| crystal | space group | theory | remark | highest phonon wavenumber at q = 0 (without LO–TO splitting) [cm-1] |
|---|---|---|---|---|
| RuZrTe | #216 | PBEsol | without LO-TO splitting | 215 |
| ZnNaP | #194 | HSE06 | without LO-TO splitting | 341 |